Calculated properties

[r²SCAN] Sr2NH(10-10) slab in No. 166, 6.5 Å thick film: surface energy per unit area = 1.1 J/m²
[PBEsol] Ba3SrZn8Al2Sn6 in No. 42: mixing energy relative to Ba2Zn4AlSn3 and Sr2Zn4AlSn3 in the P-4m2 structure = 1.826 meV per atom
[PBEsol] Rb3AsS4 in I-43m: directional harmonic mean hole mass ⟨1/mh*⟩⁻¹ = 1.808 m₀
[HISS] ScPdP in P-62m: average DOS within approximately ±0.2 eV of the Fermi level = 0.104 states/eV per atom